First-principles data

PBEsol run on PtPdAgAl (space group P4mm, tetragonal) finished: bulk modulus = 173 GPa
PBEsol run on BaMg2Sb2 (space group I4/mmm, tetragonal) (remark: without LO-TO splitting) finished: highest zone-center phonon = 260 cm⁻¹